Simulation summary

- γ-indium monoselenide (R3m), +2.4% (10-10) biaxial strain, out-of-plane dimension fixed: HSE06+D3 calculated energy gap 1.17 eV [measured: unstrained InSe (γ, R3m): band gap = 1.25 eV (single crystal, 298 K, PL peak energy, exfoliated multilayer flake about 20 nm thick, photoluminescence)]
- tetragonal Ga2Al2NAs3 (P-4m2), lattice parameters set to In2Al2NAs3 values: DFT-HSE06 calculated energy gap 0.75 eV